Simulation summary

a-HfO2 (6.7 OH/nm²), band of the bend of OH bonded to two Hf (the 2nd highest in wavenumber of 4 such; one mode per cell) at the reacting site before the step O-H* + HfCl4 → O-HfCl3* + HCl, cell covering 1.2 square nanometres / r²SCAN+rVV10 (remark: not checked against measurements; one small patch, and a learned potential made the glass) / per-cell infrared absorption intensity for light polarized normal to the surface: 6.6 km/mol
initially bare Al(111), then modified (added Br: 10.9 per nm²), recoil ejection of AlBr2 from the surface, kick along the outward normal to the group AlBr2 as a whole, which has 2 Al-Br bonds to the surface and whose Al lies 2.06 Å below the highest atom, 0.83 nm² cell at 0 K, one trajectory after a recoil of 1.834 eV / r²SCAN molecular dynamics (remark: may be off, as the trajectory didn't conserve energy well) / polar ejection angle θ of AlBr3 at the moment of escape: 33 degrees / surface-parallel component of the AlBr3 translational energy at escape: 0.05 eV / rovibrational kinetic energy of AlBr3 as it clears the surface: 0.12 eV / slab kinetic energy as AlBr3 clears the surface: 0.39 eV / largest substrate-atom displacement u_max at the instant the emitted AlBr3 gets clear: 1.85 Å
the gas-phase dissociation NbCl4(NHtBu) → NbCl3(NHtBu) + Cl / r²SCAN-D4//ωB97X-D3(BJ) (remark: not checked against measurements) / bond cleavage energy at 0 K: 3.15 eV
BiSbTe3 (No. 10), Te-site O, ordered alloy, site 2n, 1 × Sb + 2 × Bi at ⟨d⟩ = 3.04 Å, μ_i = μ_i(elemental) for every species / hybrid DFT (HSE06) (remark: an unsure finite-size correction; a lower state may be missing; not checked against measurements) / defect formation energy at mid-gap: -0.54 eV / most stable charge state with the Fermi level at midgap: 0.00 e / defect formation energy of the 0 charge state for E_F at the valence band edge: -0.54 eV
GaAs (F-43m), N on As's site at the As core of the perfect 60° dislocation, Burgers vector 1/2⟨110⟩, line along ⟨110⟩, glide plane (111), core structure: glide set, with a 5/7 ring and a single period, one defect per 16.0 Å of line / dielectric-dependent r²SCAN hybrid on r²SCAN geometries (remark: the same calculation in r2SCAN missed its lab check in Si) / dislocation binding energy of the defect with charge 0, positive if attractive: 1.16 eV
N2O adsorbed on Ir(111) precovered with 2.5 Me-amd per nm², 1.61 nm² cell, Me-amd: N,N'-dimethylacetamidinate / rev-vdW-DF2 / net adsorbate charge (Bader partitioning of the electron density): -0.86 e / ΔWF on adsorption: 0.20 eV / highest harmonic vibrational frequency of the adsorbate: 1494 cm^-1
amorphous gallium-zinc oxide (1:2 Ga:Zn), O atom (bonded to 1 Ga and 3 Zn; 3.57 Å from the defect) at interstitial H (charge -1; as a hydroxyl; nearest metals Ga at 2.3 Å, Zn at 2.4 Å, Ga at 2.6 Å, Ga at 2.7 Å and Zn at 2.8 Å) / LAK on r²SCAN geometries (remark: such values missed their lab check; a learned potential made the glass; it may ionize in a larger cell; metals trap two of the electrons, and in HSE06 such forms are almost never as stable as charge +1) / nuclear quadrupole coupling constant C_Q of ¹⁷O: -2.31 MHz
LiF (100), reaction Li* + THF(g) → Li(THF)* at a top Li atom (originally bonded to 5 F), simulation cell with a 1.18 nm² cross-section parallel to the surface / RPBE//r²SCAN+rVV10 (remark: not checked against measurements) / ligand uptake energy (negative = exothermic): 0.11 eV
rhombohedral LaAlO3, diffusion of the F_O-V_O complex, path: the lowest for long-range travel, charge +3 / DFT (PBEsol) (remark: the pair may not be bound; an unconfirmed saddle; not checked against measurements) / barrier height for migration: 0.73 eV
MgO (No. 225), Mg vacancy next to Mg-site Li, charge 0, spin 1/2, about C2v symmetry, nucleus: Mg with 6 O at 2.02 to 2.32 Å, 2.32 Å from the atom with the most spin, mean of 4 alike / hybrid DFT (HSE06) (remark: the isotropic part lacks core polarization) / A_iso(²⁵Mg): 0.57 MHz / b(²⁵Mg) = (A∥ − a)/2: -0.18 MHz
elementary step AlH(CH3)2* → Al(CH3)2* + H* on the Al/Ni-terminated NiAl(110) surface precovered by 3.0 Me-amd nm⁻², 1.64 nm² cell, Me-amd: N,N'-dimethylacetamidinate / rev-vdW-DF2 (remark: this method missed its lab check on clean surfaces' barriers) / E_a from the adsorbed reactant: 0.01 eV / reverse activation energy relative to the separately adsorbed products: 0.63 eV / transition-state energy referenced to the vapor-phase reactant: -0.94 eV
COOH* dissociation into CO* and OH* on the Hf/N-terminated HfN(100) surface / rev-vdW-DF2 / C-O bond length in the transition state (breaking bond): 1.51 Å / rigid-slab imaginary frequency at the first-order saddle point, given as a positive number: 57 cm^-1 / net QTAIM charge on the adsorbate in the transition state: -0.87 e / zero-point energy correction to the forward activation energy: -0.05 eV
GaN(0001) with 1.9 × 10¹⁴ HF/cm² adsorbed on an initial termination of 75% Ga–OH and 25% Ga–H2O, simulation cell with a 1.05 nm² cross-section parallel to the surface / RPBE//r²SCAN+rVV10 (remark: a rebuilt layer, which a real surface needn't reach; the polar slab has an unscreened field; the starting surface has a lower form) / ΔV_vac relative to the unmodified surface, referenced to the bulk-like potential in the slab interior: 0.16 eV
monoclinic Ga2O3, Ga vacancy next to O-site F, 4 O around the Ga site (mean 1.84 Å) and 3 Ga around the O site (mean 1.91 Å), M = 1 μ_B for charge -1, 0 μ_B for charge -2, charge -1 in its metastable form / DD-r²SCAN / (-/2-) defect level above the top of the valence band: 2.34 eV / (-/2-) defect level below the bottom of the conduction band: 3.20 eV
La2O3 with an amorphous structure, one He atom, min.-energy site, 1 cell, d(center–nearest atom) = 2.8 Å in pristine glass, min. contact d(He···La) = 2.82 Å / r²SCAN on r²SCAN+rVV10 geometries (remark: not checked against measurements; a learned potential made the glass) / binding energy of the dissolved species in the host (free gas as zero, negative if bound): 0.09 eV
layered hexagonal (held flat) BeO with Zn on 50% of the cation sites, stress-free, one quasi-random Be24Zn24O48 cell / HSE06 on r²SCAN+rVV10 geometries (remark: this method missed its lab check) / theoretical bandgap energy (counting any defect levels): 4.2 eV